crystal & space group & case & theory & formation energy [eV] \\
\hline
trigonal AlGa$_{5}$In$_{2}$P$_{8}$ & P3m1 & neutral phosphorus vacancy (site 6 of 8), 48-atom supercell, elemental reference states & r2SCAN & 3.54 \\